Compound, Symmetry, Theory, Result
Nb2CN, P63/mmc, isotropic Eliashberg theory in PBEsol, Tc (isotropic Migdal–Eliashberg) 6.8 K
K2AgBi, P63/mmc, r2SCAN+rVV10, ρ 4.90 g/cc; energy relative to competing phases 71 meV/atom; cohesive energy (E_coh) 2.21 eV per atom; electronic density of states at the Fermi level N(EF) 0.02 per eV per atom
CaBeC, P4/nmm, r2SCAN+rVV10, V/N 14.3 Å³/atom
GaAl2AsS3, Cm, "r2SCAN+rVV10 with independent particles and HSE06's gap, at long wavelengths", long-wavelength birefringence in the independent-particle approximation 0.024; independent-particle refractive index in the long-wavelength limit 2.40
BaTa2S4, P212121, HSE06, computed energy gap 0.97 eV
SrPtH3, I4/mcm, r2SCAN, total magnetic moment per atom 0.00 μB/atom
Th2Pb, P63/mmc, r2SCAN, ΔHf -0.31 eV per atom
Mg3In2N, R-3m, r2SCAN, ΔHf -0.41 eV per atom
ZrTc2, Fd-3m, linear response in r2SCAN, electron-phonon coupling constant λ 1.77
CaMn2P2, P-3m1, HSE06, computed lowest direct bandgap 2.09 eV
CaPt3Si2, P6/mmm, r2SCAN, wavenumber of the softest optical phonon -54 cm-1; maximum zone-center phonon frequency without the nonanalytic correction 395 cm-1
Li6CaMg2Cu, R-3m, r2SCAN, ρ 1.51 g/cc; energy relative to competing phases 65 meV/atom; cohesive energy (E_coh) 1.87 eV per atom; electronic density of states at the Fermi level N(EF) 0.45 per eV per atom